## Hf2V2CN2 [Imm2]
r²SCAN results
DOS within ~0.2 eV of E_F: 0.534 states/eV per atom